| formula | symmetry | functional | volume [A^3/atom] |
|---|---|---|---|
| KSbS2 | No. 15 | DFT-r2SCAN | 29.9 |
| Eu3AsBr3 | No. 221 | r2SCAN+rVV10 | 32.1 |